Simulation summary

Sr<sub>2</sub>Ru<sub>2</sub>O<sub>7</sub> (space group I4<sub>1</sub>/amd), nitrogen atom occupying an oxygen lattice site (next to 4 Sr), 1 out of 28 / HSE12s (remark: doubtful) / net spin magnetisation per cell: 25 μB
Al<sub>4</sub>N<sub>3</sub>P (space group Cmc2<sub>1</sub>), carbon atom occupying a nitrogen lattice site (site 1 of 2), 1 out of 18 / PBEsol / net spin magnetisation per cell: 0.999 μB / maximum spin magnetic moment on a single atom: 0.276 μB
Ba2CrNbO6 (space group Fm-3m), neutral O vacancy, 40-atom cell / PBEsol (remark: not the ground state) / net spin magnetisation per cell: 12 μB / maximum spin magnetic moment on a single atom: 2.594 μB
FePd<sub>8</sub> (space group I4/mmm), neutral vacant palladium site (next to 1 Fe and 11 Pd), 27-atom host supercell / r2SCAN (remark: doubtful) / net spin magnetisation per cell: 17.05 μB
Sn<sub>5</sub>Ge<sub>5</sub>Si<sub>6</sub> (space group P3m1), antimony atom occupying a germanium lattice site (site 5 of 5), 1 out of 15 / r2SCAN+D3(BJ) (remark: doubtful) / net spin magnetisation per cell: 0.410 μB / maximum spin magnetic moment on a single atom: 0.028 μB
BiNbO<sub>4</sub> (space group I4<sub>1</sub>/a), neutral niobium on the bismuth site, 24-atom host supercell / r2SCAN+D3(BJ) / net spin magnetisation per cell: 2 μB / maximum spin magnetic moment on a single atom: 1.211 μB
RbNa<sub>2</sub>AuO<sub>2</sub> (space group Pnnm), calcium atom occupying a sodium lattice site, 1 out of 16 / r2SCAN (remark: doubtful) / net spin magnetisation per cell: 0.000 μB / maximum spin magnetic moment on a single atom: 0.000 μB
Ca<sub>2</sub>SnO<sub>4</sub> (space group Pbam), rhodium atom occupying a calcium lattice site, 1 out of 8 / r2SCAN / net spin magnetisation per cell: 3.001 μB / maximum spin magnetic moment on a single atom: 2.323 μB
RbLiCrO<sub>4</sub> (space group P6<sub>3</sub>), zinc atom occupying a lithium lattice site, 1 out of 6 / r2SCAN / net spin magnetisation per cell: 1 μB / maximum spin magnetic moment on a single atom: 0.279 μB
tetragonal SrTiO<sub>3</sub>, ruthenium atom occupying a strontium lattice site, 1 out of 8 / r2SCAN / net spin magnetisation per cell: 4 μB / maximum spin magnetic moment on a single atom: 3.029 μB
ScSCl (space group Pmmn), Sn substituting for Sc, 1 in 8 / MS-B86bl / net spin magnetisation per cell: 0.999 μB / maximum spin magnetic moment on a single atom: 0.291 μB
CrAlF6 (space group P-31c), Hg substituting for Al, 1 in 6 / r2SCAN+rVV10 / net spin magnetisation per cell: 17 μB / maximum spin magnetic moment on a single atom: 2.384 μB
yavapaiite-type SrGeP<sub>2</sub>O<sub>8</sub> (space group C2/m), silicon atom occupying a phosphorus lattice site, 1 out of 8 / PBEsol / net spin magnetisation per cell: 0.960 μB / maximum spin magnetic moment on a single atom: 0.265 μB
hexagonal GdInO<sub>3</sub>, hafnium atom occupying a gadolinium lattice site (site 2 of 2), 1 out of 6 / DD-r2SCANH (remark: doubtful) / net spin magnetisation per cell: 35 μB / maximum spin magnetic moment on a single atom: 6.803 μB
W<sub>4</sub>STe<sub>7</sub> (space group P3m1), arsenic atom occupying a tellurium lattice site (site 1 of 7), 1 out of 28 / r2SCAN+rVV10 (remark: doubtful) / net spin magnetisation per cell: 0.333 μB / maximum spin magnetic moment on a single atom: 0.056 μB
Cd<sub>2</sub>GeSe<sub>4</sub> (space group I-4), arsenic atom occupying a selenium lattice site, 1 out of 20 / PBEsol / net spin magnetisation per cell: 0.999 μB / maximum spin magnetic moment on a single atom: 0.275 μB
SrTeO<sub>4</sub> (space group I4<sub>1</sub>/a), neutral vacant tellurium site, 24-atom host supercell / r2SCAN / net spin magnetisation per cell: 6 μB
TiSiO<sub>4</sub> (space group F-43m), neutral lithium interstitial, 24-atom host supercell / LDA+U / net spin magnetisation per cell: 1 μB / maximum spin magnetic moment on a single atom: 0.244 μB
RbTlS (space group R3m), barium atom occupying a rubidium lattice site, 1 out of 12 / r2SCAN+D3(BJ) / net spin magnetisation per cell: 1 μB / maximum spin magnetic moment on a single atom: 0.073 μB
tetragonal ZrO<sub>2</sub>, sodium atom occupying a zirconium lattice site, 1 out of 8 / mBJ / net spin magnetisation per cell: 3 μB / maximum spin magnetic moment on a single atom: 0.493 μB
h-GaTe, manganese atom occupying a gallium lattice site, 1 out of 16 / r2SCAN+rVV10 / net spin magnetisation per cell: 4.04 μB / maximum spin magnetic moment on a single atom: 4.178 μB
In<sub>3</sub>Ga<sub>3</sub>Al<sub>2</sub>N<sub>8</sub> (space group Pm), neutral vacant nitrogen site (site 8 of 8), 32-atom host supercell / PBEsol (remark: doubtful) / net spin magnetisation per cell: 0.238 μB / maximum spin magnetic moment on a single atom: 0.016 μB
InAl<sub>3</sub>PAs<sub>3</sub> (space group P3m1), neutral vacant arsenic site (site 2 of 3), 32-atom host supercell / LDA (remark: doubtful) / net spin magnetisation per cell: 0.467 μB / maximum spin magnetic moment on a single atom: 0.022 μB
Ag<sub>2</sub>FeGeSe<sub>4</sub> (space group Pmn2<sub>1</sub>), neutral germanium self-interstitial, 32-atom host supercell / HSE06 (remark: doubtful) / net spin magnetisation per cell: 0.491 μB / maximum spin magnetic moment on a single atom: 3.425 μB
ZnSiO<sub>3</sub> (space group Ibam), cobalt atom occupying a zinc lattice site, 1 out of 8 / r2SCAN+rVV10 / net spin magnetisation per cell: 3 μB / maximum spin magnetic moment on a single atom: 2.547 μB
YScIn2N4 (space group P2/m), Ti substituting for Sc, 1 in 4 / PBEsol (remark: doubtful: the moment doesn't fit the electron count, so bands are partly filled on this k-mesh) / net spin magnetisation per cell: 0.669 μB / maximum spin magnetic moment on a single atom: 0.331 μB
AgFeS<sub>2</sub> (space group I-42d), copper atom occupying a silver lattice site, 1 out of 16 / r2SCAN / net spin magnetisation per cell: 0.000 μB / maximum spin magnetic moment on a single atom: 3.486 μB
LaFeO<sub>3</sub> (space group Imma), neutral vacant iron site, 40-atom host supercell / HSE06 (remark: doubtful: the run may have ended in a false, metastable or unconverged electronic or spin state) / net spin magnetisation per cell: 28 μB / maximum spin magnetic moment on a single atom: 4.068 μB
B1 ZnO, iron atom occupying a zinc lattice site, 1 out of 16 / r2SCAN+rVV10 (remark: doubtful: the moment doesn't fit the electron count, so bands are partly filled on this k-mesh) / net spin magnetisation per cell: 4.406 μB / maximum spin magnetic moment on a single atom: 3.735 μB
KAg<sub>2</sub>FeV<sub>2</sub>O<sub>8</sub> (space group P-3), neutral vanadium on the silver site, 42-atom host supercell / r2SCAN+rVV10 (remark: not the ground state) / net spin magnetisation per cell: 15 μB / maximum spin magnetic moment on a single atom: 3.716 μB
Rb2NaCuF6 (space group Fm-3m), Zn substituting for Cu, 1 in 4 / PBEsol (remark: doubtful: two programs disagree under PBEsol) / net spin magnetisation per cell: 5 μB
MgCd<sub>2</sub>STe<sub>2</sub> (space group Cm), antimony atom occupying a cadmium lattice site (site 3 of 4), 1 out of 12 / r2SCAN / net spin magnetisation per cell: 1 μB / maximum spin magnetic moment on a single atom: 0.389 μB